4H-CSi, $\mathrm{B_{Si}}$-$\mathrm{Cl_{C}}$, ground-state structure at each charge state q; DD-r²SCAN (remark: not checked against measurements); relaxation volume (charge +1, Fermi level at the valence band top): 4.4 Å³; relaxation volume (charge +1, Fermi level at the conduction band bottom): 4.9 Å³; slope of the formation energy with tensile biaxial strain in the (001) plane (charge +1, Fermi level at the valence band top): -187 meV/%; slope of the formation energy with tensile strain under uniaxial stress along [100] (charge +1, Fermi level at the valence band top, minimum over orientations): -102 meV/%; slope of the formation energy with tensile strain under uniaxial stress along [100] (charge +1, Fermi level at the valence band top, maximum over orientations): -40 meV/%
OZn, $\mathrm{Li_{Zn}}$-$\mathrm{Li_{Zn}}$, ground-state structure at each charge state q; r2SCAN meta-GGA (remark: not checked against measurements); relaxation volume (charge 0): 1.9 Å³; slope of the formation energy with tensile biaxial strain in the (001) plane (charge 0): -9 meV/%; slope of the formation energy with tensile strain under uniaxial stress along [100] (charge 0, minimum over orientations): -30 meV/%; slope of the formation energy with tensile strain under uniaxial stress along [100] (charge 0, maximum over orientations): 41 meV/%
AsGa, $\mathrm{Si_{Ga}}$-$\mathrm{V_{Ga}}$, ground-state structure at each charge state q; r2SCAN meta-GGA; relaxation volume (charge -1, Fermi level at the valence band top): -18.1 Å³; relaxation volume (charge -1, Fermi level at the conduction band bottom): -35.8 Å³; slope of the formation energy with tensile biaxial strain in the (001) plane (charge -1, Fermi level at the valence band top, minimum over orientations): 85 meV/%; slope of the formation energy with tensile biaxial strain in the (001) plane (charge -1, Fermi level at the valence band top, maximum over orientations): 107 meV/%; slope of the formation energy with tensile strain under uniaxial stress along [110] (charge -1, Fermi level at the valence band top, minimum over orientations): 15 meV/%; slope of the formation energy with tensile strain under uniaxial stress along [110] (charge -1, Fermi level at the valence band top, maximum over orientations): 76 meV/%
hexagonal La$_{2}$O$_{3}$, $\mathrm{Y_{La}}$-$\mathrm{H_{i}}$, ground-state structure at each charge state q; HSE06 hybrid DFT (remark: not checked against measurements); relaxation volume (charge +1, Fermi level at the valence band top): -0.7 Å³; relaxation volume (charge +1, Fermi level at the conduction band bottom): 0.1 Å³; slope of the formation energy with tensile biaxial strain in the (001) plane (charge +1, Fermi level at the valence band top): 2 meV/%; slope of the formation energy with tensile strain under uniaxial stress along [100] (charge +1, Fermi level at the valence band top, minimum over orientations): -31 meV/%; slope of the formation energy with tensile strain under uniaxial stress along [100] (charge +1, Fermi level at the valence band top, maximum over orientations): 24 meV/%
beta-Ga$_{2}$O$_{3}$ (C2/m), $\mathrm{Ca_{Ga}}$-$\mathrm{H_{i}}$, ground-state structure at each charge state q; HSEsol (remark: not checked against measurements); relaxation volume (charge +1, Fermi level at the valence band top): 10.9 Å³; relaxation volume (charge +1, Fermi level at the conduction band bottom): 18.0 Å³
α-Al$_{2}$O$_{3}$, $\mathrm{Hf_{Al}}$-$\mathrm{N_{O}}$, ground-state structure at each charge state q; HSE06 hybrid DFT (remark: not checked against measurements); relaxation volume (charge 0): 12.3 Å³; slope of the formation energy with tensile biaxial strain in the (001) plane (charge 0): -343 meV/%; slope of the formation energy with tensile strain under uniaxial stress along [100] (charge 0, minimum over orientations): -125 meV/%; slope of the formation energy with tensile strain under uniaxial stress along [100] (charge 0, maximum over orientations): -111 meV/%
HfZrO4 (Pc), Sr on Hf's site next to a vacancy of O, an ordered alloy, in its lowest form at each charge; DD-r²SCAN (remark: not checked against measurements); relaxation volume (charge -2, Fermi level at the valence band top): 11.3 Å³; relaxation volume (charge -2, Fermi level at the conduction band bottom): 7.0 Å³; slope of the formation energy with tensile biaxial strain in the (001) plane (charge -2, Fermi level at the valence band top): -190 meV/%; slope of the formation energy with tensile strain under uniaxial stress along [100] (charge -2, Fermi level at the valence band top): -16 meV/%
GaN, $\mathrm{Si_{Ga}}$-$\mathrm{V_{Ga}}$, ground-state structure at each charge state q; r2SCAN meta-GGA (remark: not checked against measurements); relaxation volume (charge -1, Fermi level at the valence band top): -3.5 Å³; relaxation volume (charge -1, Fermi level at the conduction band bottom): -9.2 Å³; slope of the formation energy with tensile biaxial strain in the (001) plane (charge -1, Fermi level at the valence band top): 80 meV/%; slope of the formation energy with tensile strain under uniaxial stress along [100] (charge -1, Fermi level at the valence band top, minimum over orientations): -1 meV/%; slope of the formation energy with tensile strain under uniaxial stress along [100] (charge -1, Fermi level at the valence band top, maximum over orientations): 59 meV/%
AlN, $\mathrm{Li_{Al}}$-$\mathrm{Li_{Al}}$, ground-state structure at each charge state q; DD-r²SCAN (remark: the pair may not be bound; not checked against measurements); relaxation volume (charge -3, Fermi level at the valence band top): 8.2 Å³; relaxation volume (charge -3, Fermi level at the conduction band bottom): -12.9 Å³; slope of the formation energy with tensile biaxial strain in the (001) plane (charge -3, Fermi level at the valence band top): -557 meV/%; slope of the formation energy with tensile strain under uniaxial stress along [100] (charge -3, Fermi level at the valence band top, minimum over orientations): -201 meV/%; slope of the formation energy with tensile strain under uniaxial stress along [100] (charge -3, Fermi level at the valence band top, maximum over orientations): -197 meV/%
Si, $\mathrm{S_{Si}}$-$\mathrm{Cl_{i}}$, ground-state structure at each charge state q; DD-r²SCAN; relaxation volume (charge 0): 21.2 Å³; slope of the formation energy with tensile biaxial strain in the (001) plane (charge 0, minimum over orientations): -220 meV/%; slope of the formation energy with tensile biaxial strain in the (001) plane (charge 0, maximum over orientations): -58 meV/%; slope of the formation energy with tensile strain under uniaxial stress along [110] (charge 0, minimum over orientations): -163 meV/%; slope of the formation energy with tensile strain under uniaxial stress along [110] (charge 0, maximum over orientations): 30 meV/%
ZnTe (F-43m), vacancy of Zn, in its lowest form at each charge; r2SCAN meta-GGA (remark: not checked against measurements); relaxation volume (charge -2, Fermi level at the valence band top): -17.2 Å³; relaxation volume (charge -2, Fermi level at the conduction band bottom): -49.5 Å³; slope of the formation energy with tensile biaxial strain in the (001) plane (charge -2, Fermi level at the valence band top): 49 meV/%; slope of the formation energy with tensile strain under uniaxial stress along [110] (charge -2, Fermi level at the valence band top): 24 meV/%
cubic O$_{3}$Sc$_{2}$ (Ia$\bar{3}$), point defect $\mathrm{Mn_{i}}$, at the energy minimum of the migration path; HSE06 hybrid DFT (remark: a rival form or path lies close; not checked against measurements); relaxation volume (charge +3, Fermi level at the valence band top): 10.0 Å³; relaxation volume (charge +3, Fermi level at the conduction band bottom): 13.9 Å³
monoclinic HfO$_{2}$ (P2$_{1}$/c), $\mathrm{Ba_{Hf}}$-$\mathrm{Cu_{i}}$, ground-state structure at each charge state q; HSE06 hybrid DFT (remark: not checked against measurements); relaxation volume (charge 0): 26.1 Å³
Ge, point defect $\mathrm{S_{Ge}}$, ground-state structure at each charge state q; HSE06 hybrid DFT; relaxation volume (charge +1, Fermi level at the valence band top): 5.2 Å³; relaxation volume (charge +1, Fermi level at the conduction band bottom): 13.4 Å³; slope of the formation energy with tensile biaxial strain in the (001) plane (charge +1, Fermi level at the valence band top): -31 meV/%; slope of the formation energy with tensile strain under uniaxial stress along [110] (charge +1, Fermi level at the valence band top): -15 meV/%
beta-N$_{4}$Si$_{3}$, $\mathrm{Ti_{Si}}$-$\mathrm{V_{N}}$, ground-state structure at each charge state q; DD-r²SCAN (remark: not checked against measurements); relaxation volume (charge 0): 1.4 Å³
rutile GeO2 (P42/mnm), Cd on Ge's site, in its lowest form at each charge; HSE06 hybrid DFT (remark: not checked against measurements); relaxation volume (charge 0): 10.0 Å³
C (Fd-3m), Al on C's site next to Al on C's site, in its lowest form at each charge; DD-r²SCAN (remark: the pair may not be bound); relaxation volume (charge -1, Fermi level at the valence band top): 17.8 Å³; relaxation volume (charge -1, Fermi level at the conduction band bottom): 16.9 Å³; slope of the formation energy with tensile biaxial strain in the (001) plane (charge -1, Fermi level at the valence band top, minimum over orientations): -986 meV/%; slope of the formation energy with tensile biaxial strain in the (001) plane (charge -1, Fermi level at the valence band top, maximum over orientations): -820 meV/%; slope of the formation energy with tensile strain under uniaxial stress along [110] (charge -1, Fermi level at the valence band top, minimum over orientations): -510 meV/%; slope of the formation energy with tensile strain under uniaxial stress along [110] (charge -1, Fermi level at the valence band top, maximum over orientations): -302 meV/%
InP, point defect $\mathrm{Re_{In}}$, ground-state structure at each charge state q; HSE06 hybrid DFT; relaxation volume (charge +1, Fermi level at the valence band top): -11.6 Å³; relaxation volume (charge +1, Fermi level at the conduction band bottom): 2.6 Å³; slope of the formation energy with tensile biaxial strain in the (001) plane (charge +1, Fermi level at the valence band top): 47 meV/%; slope of the formation energy with tensile strain under uniaxial stress along [110] (charge +1, Fermi level at the valence band top): 23 meV/%
Pt (Fm-3m), Ni on Pt's site next to a vacancy of Pt, in the lowest form on its migration path; RPBE (remark: a rival form or path lies close; the same calculation in PBEsol missed its lab check); relaxation volume: -10.7 Å³
Al$_{3}$Ni$_{2}$ (P$\bar{3}$m1), point defect $\mathrm{O_{i}}$, displacing one Ni atom from its lattice site; r2SCAN meta-GGA; relaxation volume (180-site supercell): 2.3 Å³; distance from the defect atom to the nearest Al atom: 1.83 Å; Bader charge of the O defect atom: -1.85 e
IrSi (Pnma), point defect $\mathrm{F_{i}}$, ground-state configuration, F substitutes on the Si sublattice and kicks the Si atom out, 1 Si + 1 Ir nearest neighbours, Si atoms displaced from ideal positions; r2SCAN meta-GGA (remark: rough, from a coarse k-mesh); relaxation volume: 12.3 Å³
monoclinic O$_{2}$Zr, $\mathrm{C_{O}}$-$\mathrm{Sc_{Zr}}$, ground-state structure at each charge state q; r2SCAN meta-GGA (remark: not checked against measurements); relaxation volume (charge +1, Fermi level at the valence band top): 3.6 Å³; relaxation volume (charge +1, Fermi level at the conduction band bottom): 3.7 Å³